{"compound": "Au8Ga2Sb", "space_group": "C2/m", "system": "(110) surface plane, film thickness 11.2 Å", "method": "rev-vdW-DF2", "remark": "doubtful: the cells may differ in a second way, such as a distortion that only some of them made, so their differences needn't come from the stated change", "work function [eV]": 4.89}
{"compound": "Mg3TaPd4", "space_group": "P4/mmm", "system": "(110) surface plane, film thickness 10.3 Å", "method": "HSE06", "work function [eV]": 4.03}
{"compound": "MgBeCdSe3", "space_group": "Cc", "method": "r²SCAN", "formation energy [eV/atom]": -1.02}
{"compound": "ordered Ta0.375Nb0.625", "space_group": "P4/mmm", "system": "(110) surface plane, film thickness 11.6 Å", "method": "r2SCAN+D3(BJ)-ATM", "density of states within about 0.2 eV of the Fermi level [states/eV per atom]": 1.347}
{"compound": "V2MnPd8", "space_group": "C2/m", "system": "(100) surface plane, film thickness 13.2 Å", "method": "r2SCAN+rVV10", "density of states within about 0.2 eV of the Fermi level [states/eV per atom]": 0.704, "spin polarisation near the Fermi level [%]": 43.62, "largest spin moment on one atom [μB]": 4.334}
{"compound": "Cd5HgSe4Te2", "space_group": "P3m1", "system": "neutral Te-site vacancy (next to 4 Cd), 36-atom supercell, referenced to the pure elements", "method": "r²SCAN", "formation energy [eV]": 2.54}
{"compound": "VIr8", "system": "(110) film, slab thickness ca. 11 Å, Miller indices {100} in the underlying cubic lattice, Cu substitution at the outermost Ir positions", "method": "SOGGA", "work function [eV]": 4.26}
{"compound": "Ti2CAs", "space_group": "R-3m", "system": "(11-20) surface plane, film thickness 7.9 Å", "method": "LDA", "calculated band gap [eV]": 0.00}